ordered Hf₀.₅Zr₀.₅O₂ [Pc], La-W pair (La_Hf–W_Hf), polar orthorhombic phase, Hf and Zr in alternate (001) planes, charge -2, spin 3/2, about C1 symmetry, nucleus: W with 6 O at 2.07 to 2.19 Å, part of the defect and with the most spin by DD-PBE0 on HSE06 geometries (remark: transition-metal guests' couplings missed their lab check; much of the isotropic part may be the PAW potential's error; the PAW potential made test molecules' isotropic parts too large; the orbital term is left out, and may be large; the isotropic part lacks core polarization) => isotropic ¹⁸³W hyperfine coupling a -149 MHz
baddeleyite-type HfO₂, Mg-W pair (Mg_Hf–W_Hf), charge +1, spin 1/2, about C1 symmetry, nucleus: W with 7 O at 1.80 to 2.24 Å, part of the defect, 3.7 Å from the atom with the most spin by HSE (remark: transition-metal guests' couplings missed their lab check; this charge is never the stable one; the PAW potential made test molecules' isotropic parts too large; the isotropic part lacks core polarization; in a test radical the isotropic part was over 25% off the all-electron value) => isotropic ¹⁸³W hyperfine coupling a -0.16 MHz